When O interstitial near the m-ZrO2(001)/a-SiO2 interface (2.4 Å into the monoclinic ZrO2 from interface 1, bonded to 1 O at charge +2, bonded to 1 Si + 1 Zr at charge -2) is calculated with HISS (remark: one site in one model; the defect moves or rebonds away from this site; the same calculation in HSE06 missed its lab check), the transition level above valence band of monoclinic ZrO2 (0/-2) is 2.77 eV.